Relaxed structures from a DFT study of an O vacancy near the interface of SiO2 on the polar faces of 4H-SiC (model 4)

They can include metastable forms and reference structures, such as a clean host or a free molecule. Learned potentials proposed many of the starting structures, and made any amorphous part.

A reaction's end (C92H9O61Si118, net moment 1 μB), relaxed in HSE06:
280
Lattice="11.0972 0 0 -0.4268 11.089 0 -0.2095 -0.4619 25.8273" pbc="T T T"
C 6.73 1.948 0.644
C 10.234 9.222 0.572
C 1.66 0.404 0.736
C 9.757 1.14 0.732
C 0.789 3.344 0.746
C 8.922 4.147 0.68
C 7.189 9.984 0.681
C 3.789 2.59 0.837
C 5.946 4.739 0.81
C 2.962 5.554 0.802
C -0.022 6.299 0.792
C 8.061 7.055 0.826
C 5.084 7.757 0.845
C 2.198 8.587 0.781
C 4.196 10.685 0.761
Si 6.333 0.18 1.252
Si 8.468 2.393 1.296
Si 1.7 6.812 1.33
Si 9.786 7.536 1.339
Si 0.818 9.761 1.337
Si 8.934 10.474 1.265
Si 3.363 0.859 1.393
Si 0.368 1.622 1.367
Si 2.502 3.835 1.378
Si 10.624 4.588 1.375
Si 7.648 5.325 1.396
Si 4.664 6.024 1.379
Si 6.783 8.263 1.402
Si 5.468 3.074 1.506
Si 3.856 8.991 1.535
C 6.361 0.151 3.195
C 8.479 2.366 3.213
C 1.675 6.809 3.24
C 9.776 7.541 3.24
C 0.803 9.741 3.235
C 8.921 10.476 3.189
C 3.364 0.863 3.279
C 0.373 1.614 3.252
C 5.492 3.076 3.346
C 2.505 3.829 3.273
C 10.618 4.575 3.261
C 7.637 5.311 3.28
C 4.669 6.034 3.278
C 6.785 8.277 3.282
C 3.819 9.004 3.366
Si 9.757 1.12 3.847
Si 1.651 0.378 3.88
Si 6.791 1.851 3.889
Si 3.774 2.59 3.917
Si 0.796 3.339 3.884
Si 8.915 4.076 3.883
Si 5.936 4.813 3.919
Si 2.944 5.559 3.877
Si -0.041 6.309 3.866
Si 8.07 7.043 3.887
Si 5.095 7.76 3.927
Si 2.085 8.517 3.9
Si 10.191 9.257 3.865
Si 7.211 10.006 3.855
Si 4.241 10.746 3.901
C 9.753 1.118 5.747
C 1.649 0.38 5.765
C 6.784 1.851 5.779
C 3.782 2.591 5.789
C 0.79 3.334 5.765
C 8.909 4.068 5.769
C 5.93 4.812 5.792
C 2.934 5.557 5.761
C -0.055 6.299 5.755
C 8.057 7.035 5.772
C 5.078 7.769 5.797
C 2.075 8.518 5.777
C 10.184 9.259 5.755
C 7.203 10.001 5.753
C 4.229 10.739 5.782
Si 11.034 -0.107 6.39
Si 8.057 0.623 6.411
Si 5.075 1.366 6.418
Si 2.07 2.109 6.4
Si 10.183 2.836 6.403
Si 7.208 3.576 6.415
Si 4.213 4.321 6.395
Si 1.222 5.061 6.382
Si 9.334 5.796 6.392
Si 6.35 6.536 6.416
Si 3.36 7.281 6.399
Si 0.364 8.025 6.394
Si 8.476 8.765 6.392
Si 5.503 9.502 6.412
Si 2.512 10.245 6.398
C -0.066 -0.103 8.283
C 8.048 0.62 8.309
C 5.07 1.358 8.311
C 2.067 2.116 8.283
C 10.177 2.832 8.306
C 7.203 3.573 8.311
C 4.211 4.313 8.271
C 1.214 5.058 8.264
C 9.319 5.791 8.282
C 6.329 6.534 8.298
C 3.353 7.277 8.282
C 0.357 8.023 8.285
C 8.466 8.761 8.286
C 5.495 9.5 8.311
C 2.507 10.246 8.285
Si 1.649 0.394 8.895
Si 9.746 1.107 8.946
Si 6.773 1.852 8.947
Si 3.781 2.593 8.896
Si 0.784 3.346 8.917
Si 8.909 4.069 8.94
Si 5.91 4.801 8.912
Si 2.927 5.539 8.877
Si -0.069 6.282 8.883
Si 8.033 7.028 8.898
Si 5.054 7.776 8.923
Si 2.076 8.516 8.891
Si 10.171 9.264 8.9
Si 7.2 9.99 8.948
Si 4.21 10.723 8.944
C 2.922 5.523 10.739
C 1.648 0.404 10.763
C 6.768 1.85 10.843
C 3.778 2.584 10.763
C 0.775 3.35 10.812
C 8.907 4.071 10.846
C 5.896 4.791 10.792
C -0.074 6.279 10.751
C 8.018 7.024 10.766
C 5.043 7.777 10.816
C 2.07 8.513 10.762
C 10.168 9.266 10.778
C 9.732 1.099 10.853
C 7.194 9.989 10.855
C 4.202 10.714 10.852
Si 1.645 6.766 11.324
Si 9.741 7.522 11.33
Si 3.353 0.89 11.432
Si 0.351 1.616 11.412
Si 5.455 3.063 11.441
Si 2.507 3.794 11.406
Si 7.595 5.297 11.416
Si 4.611 6.037 11.382
Si 6.757 8.26 11.447
Si 0.795 9.766 11.355
Si 6.339 0.131 11.495
Si 8.467 2.35 11.501
Si 10.611 4.593 11.496
Si 3.746 8.985 11.487
Si 8.899 10.454 11.53
C 1.669 6.716 13.149
C 9.725 7.515 13.148
C 4.582 6.037 13.244
C 0.831 9.813 13.194
C 3.387 1.047 13.346
C 0.332 1.618 13.267
C 2.619 3.67 13.307
C 7.545 5.278 13.296
C 6.753 8.246 13.349
C 6.332 0.133 13.399
C 8.444 2.358 13.429
C 5.287 3.01 13.353
C 10.635 4.617 13.499
C 3.714 8.982 13.464
C 8.903 10.415 13.558
C 3.76 2.585 13.768
Si 2.9 5.485 13.808
Si 8.079 7.013 13.836
Si 1.655 0.431 13.857
Si 5.783 4.771 13.869
Si -0.011 6.488 13.917
Si 5.056 7.702 13.946
Si 1.882 8.43 13.911
Si 10.337 9.108 13.938
Si 9.768 1.109 14.012
Si 6.707 1.874 14.042
Si 0.842 3.289 13.959
Si 8.843 4.116 14.014
Si 4.168 10.767 13.979
Si 7.112 9.944 14.083
H 3.74 2.603 14.859
C 0.375 8.011 15.134
O 2.703 5.573 15.418
O 8.41 6.952 15.45
O 1.497 0.451 15.502
O 5.572 4.849 15.492
O 10.054 1.2 15.643
O 0.852 3.017 15.6
O 8.553 4.329 15.631
O 5.28 7.448 15.566
O 4.216 10.7 15.623
O 6.864 1.954 15.684
O 6.717 9.875 15.71
Si 0.47 1.53 16.175
H 0.387 8.048 16.216
Si 8.379 5.707 16.491
Si 5.505 6.128 16.497
Si 5.407 10.248 16.632
Si 2.759 5.402 17.005
Si 6.676 1.893 17.297
O 6.95 5.972 17.269
O 9.67 5.646 17.448
O 2.964 3.872 17.478
O 1.335 5.997 17.515
O 4.192 6.087 17.466
O 6.19 0.393 17.606
O 5.527 2.961 17.687
O 4.827 9.198 17.746
O 0.592 1.408 17.762
O 7.956 2.073 18.3
Si -0.112 6.085 18.252
Si 4.16 3.357 18.477
O -0.442 7.624 18.623
O -0.554 10.246 19.009
O 3.533 2.035 19.118
Si 0.266 0.729 19.188
Si 4.588 9.491 19.333
H 6.389 4.666 19.611
O 0.003 5.107 19.558
Si -0.009 8.844 19.581
O 1.597 8.825 19.642
O 3.545 10.676 19.654
O 10.122 1.558 19.801
Si 8.539 1.885 19.822
O 6.004 9.782 19.995
O 4.034 8.178 20.114
O 1.566 0.743 20.156
Si 3.181 0.889 20.16
O 2.23 6.308 20.23
O 8.248 3.279 20.611
Si 2.528 7.872 20.555
O 7.846 0.708 20.703
Si 6.794 3.985 20.836
Si 1.026 5.349 20.769
O 8.33 9.324 20.961
O -0.474 8.504 21.099
Si 7.053 10.278 21.076
O 5.781 2.767 21.212
O 1.714 4.064 21.474
O 3.681 1.287 21.655
O 8.589 6.801 21.757
Si 9.203 8.296 21.82
O 0.333 6.144 21.996
O 6.712 5.052 22.052
O 2.138 8.128 22.125
Si 4.689 2.355 22.32
O 6.533 10.024 22.591
O 3.946 3.716 22.77
Si 7.573 6.148 22.843
Si 2.488 4.343 22.891
Si 1.337 6.99 22.975
O 2.521 5.915 23.316
O 6.65 7.379 23.435
O 9.217 8.593 23.426
O 5.357 1.742 23.677
Si 6.24 8.945 23.761
O 8.371 5.296 24.002
O 4.635 9.041 23.982
O 7.759 2.66 24.067
O 10.247 3.428 24.132
O 1.742 3.709 24.148
O 0.064 10.004 24.087
O 2.996 -0.285 24.173
O 0.85 1.373 24.153
O 0.327 7.437 24.155
Si 10.406 8.666 24.534
Si 8.755 3.822 24.629
Si 1.479 0.003 24.708
Si 0.536 2.845 24.73
Si 6.335 2.371 24.809
Si 3.466 9.654 24.903
O 7.033 9.485 25.067
O 5.775 3.896 25.229
O 2.435 8.38 25.233
H 9.567 0.688 25.461
H 2.78 5.099 25.54
H -0.239 5.824 25.526
H 3.637 2.14 25.57
H 7.816 6.592 25.565
H 4.811 7.304 25.581

A reaction's end (C92H8O61Si118), relaxed in HSE06:
279
Lattice="11.0972 0 0 -0.4268 11.089 0 -0.2095 -0.4619 25.8273" pbc="T T T"
C 8.864 4.119 0.641
C 10.2 9.203 0.559
C 1.628 0.385 0.726
C 9.722 1.115 0.729
C 6.694 1.904 0.707
C 0.742 3.323 0.72
C 7.16 9.942 0.667
C 3.754 2.566 0.845
C 5.909 4.701 0.816
C 2.931 5.525 0.793
C -0.054 6.274 0.774
C 8.034 7.019 0.796
C 5.057 7.726 0.841
C 2.172 8.554 0.773
C 4.165 10.655 0.756
Si 6.304 0.136 1.261
Si 8.435 2.368 1.303
Si 10.575 4.564 1.346
Si 1.669 6.783 1.322
Si 9.756 7.512 1.32
Si 0.79 9.736 1.32
Si 8.903 10.447 1.257
Si 3.334 0.832 1.389
Si 0.334 1.601 1.356
Si 2.462 3.809 1.367
Si 7.612 5.295 1.385
Si 4.633 5.993 1.373
Si 6.759 8.227 1.392
Si 5.43 3.046 1.533
Si 3.829 8.962 1.53
C 6.343 0.118 3.199
C 0.354 1.593 3.243
C 8.462 2.345 3.217
C 10.591 4.552 3.241
C 1.654 6.785 3.232
C 9.755 7.518 3.226
C 0.786 9.718 3.223
C 8.902 10.454 3.183
C 3.346 0.839 3.276
C 2.48 3.806 3.265
C 7.616 5.287 3.273
C 4.648 6.009 3.274
C 6.769 8.248 3.275
C 5.468 3.053 3.364
C 3.801 8.979 3.362
Si 9.74 1.098 3.843
Si 1.633 0.356 3.873
Si 6.773 1.825 3.89
Si 3.749 2.567 3.919
Si 0.772 3.319 3.875
Si 8.895 4.056 3.88
Si 5.918 4.791 3.92
Si 2.924 5.536 3.872
Si -0.062 6.285 3.853
Si 8.055 7.018 3.88
Si 5.079 7.734 3.922
Si 2.067 8.493 3.892
Si 10.175 9.233 3.854
Si 7.195 9.978 3.853
Si 4.223 10.72 3.901
C 9.746 1.099 5.744
C -0.063 6.279 5.746
C 10.178 9.239 5.747
C 1.64 0.361 5.76
C 6.776 1.832 5.778
C 3.77 2.573 5.791
C 0.78 3.317 5.759
C 8.901 4.051 5.767
C 5.922 4.795 5.792
C 2.926 5.538 5.758
C 8.051 7.015 5.768
C 5.071 7.749 5.793
C 2.067 8.498 5.772
C 7.196 9.98 5.751
C 4.22 10.72 5.782
Si 8.051 0.605 6.407
Si 5.067 1.348 6.417
Si 2.061 2.091 6.398
Si 10.177 2.819 6.399
Si 7.201 3.559 6.414
Si 4.206 4.304 6.396
Si 1.216 5.043 6.379
Si 9.331 5.779 6.39
Si 6.345 6.519 6.414
Si 3.354 7.262 6.397
Si 0.359 8.005 6.389
Si 8.472 8.746 6.387
Si 5.496 9.483 6.41
Si 2.504 10.225 6.396
Si 10.601 10.963 6.385
C -0.062 -0.116 8.277
C 8.052 0.609 8.304
C 5.072 1.345 8.31
C 2.07 2.102 8.282
C 10.182 2.82 8.303
C 7.206 3.562 8.31
C 4.215 4.301 8.274
C 1.221 5.044 8.264
C 9.329 5.779 8.281
C 6.336 6.521 8.297
C 3.357 7.262 8.283
C 0.361 8.008 8.282
C 8.471 8.748 8.28
C 5.498 9.486 8.309
C 2.509 10.227 8.286
Si 1.653 0.38 8.892
Si 9.751 1.095 8.94
Si 6.777 1.841 8.943
Si 3.785 2.581 8.898
Si 0.791 3.333 8.918
Si 8.916 4.059 8.935
Si 5.915 4.791 8.914
Si 2.933 5.527 8.884
Si -0.056 6.269 8.888
Si 8.042 7.016 8.893
Si 5.06 7.761 8.923
Si 2.08 8.497 8.897
Si 10.178 9.252 8.894
Si 7.206 9.979 8.938
Si 4.213 10.709 8.941
C 1.662 0.394 10.76
C 9.747 1.094 10.847
C 6.78 1.846 10.84
C 3.792 2.578 10.768
C 0.794 3.343 10.814
C 8.925 4.066 10.839
C 5.912 4.787 10.797
C 2.941 5.513 10.751
C -0.046 6.27 10.761
C 8.039 7.017 10.761
C 5.059 7.765 10.818
C 2.083 8.493 10.775
C 10.185 9.26 10.772
C 7.21 9.985 10.84
C 4.213 10.706 10.847
Si 9.766 7.515 11.322
Si 3.367 0.883 11.431
Si 0.368 1.609 11.408
Si 5.471 3.062 11.445
Si 2.527 3.79 11.418
Si 7.616 5.291 11.413
Si 4.627 6.027 11.401
Si 1.674 6.745 11.364
Si 6.779 8.258 11.43
Si 0.812 9.757 11.355
Si 6.353 0.124 11.482
Si 8.485 2.348 11.491
Si 10.63 4.585 11.495
Si 3.762 8.976 11.483
Si 8.915 10.448 11.519
C 9.764 7.515 13.136
C 1.718 6.687 13.212
C 0.857 9.808 13.195
C 3.406 1.042 13.346
C 0.355 1.616 13.263
C 2.648 3.664 13.321
C 7.584 5.281 13.294
C 4.612 6.033 13.273
C 6.791 8.256 13.321
C 6.351 0.132 13.382
C 8.468 2.365 13.414
C 5.311 3.018 13.362
C 10.664 4.614 13.494
C 3.74 8.977 13.452
C 8.925 10.417 13.544
C 3.783 2.578 13.775
Si 8.114 7.022 13.812
Si 1.673 0.428 13.863
Si 5.832 4.782 13.891
Si 2.956 5.449 13.908
Si 0.013 6.485 13.929
Si 5.102 7.715 13.922
Si 1.909 8.429 13.922
Si 10.359 9.109 13.931
Si 9.785 1.112 13.993
Si 6.732 1.874 14.01
Si 0.869 3.287 13.957
Si 8.881 4.121 14.016
Si 4.187 10.76 13.961
Si 7.136 9.953 14.071
H 3.765 2.587 14.867
C 0.39 8.021 15.14
O 8.46 6.989 15.42
O 1.494 0.452 15.509
O 5.704 4.918 15.521
O 5.409 7.518 15.531
O 10.054 1.215 15.622
O 6.902 1.962 15.643
O 0.885 3.02 15.599
O 8.644 4.366 15.642
O 2.89 5.373 15.551
O 4.216 10.667 15.6
O 6.744 9.911 15.701
Si 0.464 1.542 16.164
H 0.391 8.084 16.221
Si 8.504 5.762 16.481
Si 5.664 6.23 16.49
Si 5.415 10.254 16.613
Si 6.758 1.877 17.247
Si 2.99 5.492 17.166
O 7.093 6.04 17.291
O 9.842 5.77 17.376
O 1.515 6.08 17.547
O 4.374 6.322 17.468
O 6.135 0.435 17.556
O 5.722 3.022 17.718
O 0.548 1.466 17.75
O 4.863 9.228 17.761
O 3.367 4.193 18.065
O 8.097 1.891 18.173
Si 0.036 6.227 18.218
O -0.279 7.789 18.539
Si 4.66 3.513 18.844
Si 0.252 0.901 19.228
O -0.568 10.403 19.161
Si 4.577 9.638 19.317
O 3.924 -0.262 19.481
O 3.871 2.285 19.504
O 0.075 5.273 19.546
Si -0.002 8.962 19.618
O 10.126 1.786 19.833
Si 8.501 1.936 19.757
O 1.591 9.027 19.802
O 5.959 10.021 20
O 1.618 1.011 20.089
Si 3.233 1.002 20.195
O 4.037 8.381 20.197
O 7.831 3.342 20.267
O 2.276 6.485 20.257
Si 2.542 8.038 20.65
O 7.97 0.751 20.746
Si 6.324 3.866 20.695
Si 1.1 5.475 20.762
O 8.236 9.26 20.947
O 10.552 8.464 21.059
Si 7.06 10.34 21.096
O 1.813 4.171 21.409
O 5.785 2.64 21.615
O 6.476 5.182 21.661
O 8.555 6.73 21.702
O 3.635 1.103 21.773
Si 9.14 8.235 21.789
O 0.4 6.19 22.033
O 2.156 8.211 22.228
Si 4.56 2.18 22.536
Si 7.412 6.071 22.648
O 6.529 10.054 22.606
Si 2.423 4.372 22.915
O 3.768 3.521 22.975
Si 1.387 7.026 23.04
O 2.595 5.946 23.327
O 6.584 7.351 23.306
O 9.19 8.534 23.394
Si 6.22 8.913 23.721
O 8.114 5.111 23.801
O 5.185 1.55 23.898
O 4.618 9.026 23.964
O 0.95 1.421 24.13
O 7.644 2.496 24.077
O 10.093 3.276 24.099
O 1.445 3.912 24.085
O -0.041 10.054 24.09
O 2.945 -0.354 24.167
O 0.328 7.465 24.183
Si 10.362 8.668 24.516
Si 8.607 3.723 24.561
Si 1.447 -0.001 24.698
Si 0.438 2.843 24.699
Si 6.256 2.26 24.883
Si 3.447 9.618 24.894
O 7.018 9.387 25.055
O 5.744 3.821 25.245
O 2.441 8.322 25.23
H 9.524 0.669 25.457
H 2.753 5.075 25.53
H -0.261 5.802 25.508
H 7.783 6.549 25.531
H 3.615 2.114 25.58
H 4.787 7.276 25.577
